First-principles data

Ti2Cu2Be15 (R-3m)
functional: r²SCAN
ρ: 3.41 g/cm^3
E_compound − E_competing phases: 9 meV atom⁻¹
cohesive energy (E_coh): 4.11 eV/atom
DOS at EF: 0.25 per eV per atom

BiSb2I2 (C2/m)
functional: r2SCAN+rVV10
volume per atom: 38 Å^3/atom